1. Bi2GaSnTe6 [P-3m1]: r2SCAN+rVV10 volume per atom 33.7 Å³ per atom